Calculated properties

1. K4As3PH4 in P1: DFT (r2SCAN) (remark: doubtful: it includes the strain energy of another functional's geometry) enthalpy of mixing ΔH_mix from the P1 end members KPH and KAsH 3.183 meV atom⁻¹
2. K4AsP3H4 in P1, triclinic: hybrid DFT (HSE06) (remark: doubtful: it includes the strain energy of another functional's geometry) enthalpy of mixing ΔH_mix from the P1 end members KPH and KAsH 3.056 meV atom⁻¹